DFT results

According to PET-MAD-S 1.6 (machine-learned potential), ordered Sr0.5Ca0.5Te2 [P4/nbm, no. 125] has a formation energy per atom of -1.3 eV/atom.
According to PBEsol, the neutral Ba vacancy (V(Ba)) (site 2 of 2) in TaSc2Ba3O9 [P-3m1, no. 164] (30-atom simulation cell, with respect to the elemental phases) has a formation energy of 9.4 eV.
According to r2SCAN, In substituting for Ga (site 1 of 3) in Ga3Al3AsSb5 [Pm] (1 in 6) has a substitutional energy of 0.0 eV.
At the PET-MAD-S 1.6 (machine-learned potential) level, B substituting for C in Zr3V3C [Fd-3m] (1 in 4) shows a substitutional energy of 1.3 eV.
According to PBEsol+DMFT, a substitutional Pb impurity at the Sn site (Pb(Sn)) in Sn2NiY6 [P-62m, no. 189] (substituted fraction x = 1/6) has a largest long-lived d-shell local moment in the paramagnetic state of 0.050 μ_B and a largest instantaneous d-electron local moment of 1.037 μ_B.
At the HSEsol level, Pd7Pt5 [Cm, no. 8] shows a DOS within ~0.4 eV of EF of 1.226 states/eV per atom.
At the r2SCAN level, Pb2Pt5Hf [I4/mmm, no. 139] shows an elastic-constant Debye temperature TD of 177.9 K.
At the LDA level, a (11-20) slab of hexagonal tantalum disilicide (10.3 Å thick film) shows a work function of 4.3 eV. Experiment gives TaSi2 (P6222) a work function of 4.71 eV (298 K).
According to WC, RbAlPH [P63mc] has an electron effective mass of 0.42 m_0.
At the PBEsol level, a neutral native As interstitial (As(i)) in PdZrAs [P31m, no. 157] (calculated in a cell of 27 atoms) shows a DOS within ~0.4 eV of EF of 0.477 states/eV per atom.
According to SevenNet-0 (machine-learned potential), Zn2SnGeW2O12 [P-3, no. 147] has a mean atomic volume of 11 Å³/atom.
At the r²SCAN+D3(BJ) level, a substitutional Te impurity at the Se site (Te(Se)) in cubic sodium tetraselenophosphate (substituted fraction x = 1/16) shows a substitutional energy of 0.7 eV.
At the PBEsol+SOC level, FeCoNi3 [Cm] (remark: doubtful: it includes the strain energy of another functional's geometry) shows an excess enthalpy over a mechanical mixture of C2/m Fe2Ni3 and C2/m Co2Ni3 of -11.26 meV per atom.
According to r2SCAN, a (0001) slab of plutonium trichloride (PuCl3) [P63/m, no. 176] (6.2 Å thick film) (remark: doubtful: the cell isn't fully relaxed) has a work function of 5.1 eV.
At the PBEsol level, Pt9Sn2Sb [P4/mmm] shows a DOS within ~0.4 eV of EF of 0.480 states/eV per atom.
At the HSE06 level, a (100) slab of Zn5Ag2Rh [I4/mmm, no. 139] (9.8 Å thick film) (remark: doubtful: it includes the strain energy of another functional's geometry) shows a surface energy γ of 1.1 J m-2.